r²SCAN gives a carbon interstitial defect (Cᵢ) in luzonite-type Ga₃AlAs₄ (ordered phase of the alloy) a distance between C and its nearest neighbor As in the +1 charge state of 1.80 Å, a distance between C and its nearest neighbor As in the 0 charge state of 1.84 Å and a distance between C and its nearest neighbor As in the -1 charge state of 1.91 Å.